Calculations on cyclo[CH2CH2CH2CH2CH2]* on N/Ti-terminated TiN(100) with rev-vdW-DF2 yield a zero-point energy change on adsorption of -0.01 eV, a net Bader charge on the adsorbate of -0.05 e, a work function change on adsorption (one adsorbate per 1.07 nm²) of -0.30 eV and a highest harmonic wavenumber of the adsorbate of 2996 cm-1.

With r²SCAN, we obtain for an O atom (bonded to 2 In, 1 Ga and 1 Zn; 3.42 Å from the defect) at an O vacancy holding one H (charge +1; as H on metal; the missing O was bonded to 2 In and 1 Ga; nearest metals In at 2.0 Å, In at 2.1 Å, Ga at 3.0 Å, In at 3.3 Å and Zn at 3.3 Å) in a-In–Ga–Zn–O with cation ratio In:Ga:Zn = 1:2:1 (remark: such values missed their lab check; a learned potential made the glass) a quadrupole coupling C_Q of ¹⁷O of 2.62 MHz and a field-gradient asymmetry η of 0.63.